Calculated properties

Within r2SCAN+rVV10, orthorhombic BaFe₂S₃ [Cmcm] is found to have a density of 4.35 g/cm³ and a cohesive energy of 4.79 eV/atom.